HSE06 (CP2K, on relaxed structures, auxiliary basis: admm-tz2p, force limit: 0.02, mesh basis: TZVP, spin orbit: False) predicts that arsenic diffusion via Si⁰–Si²⁺–O in Si(111)/SiO2 interface model A (entry 8, d(Si–Si) = 2.41 Å, ∠Si–O–Si = 130°) has an energy after the jump minus energy before of 1.16 eV.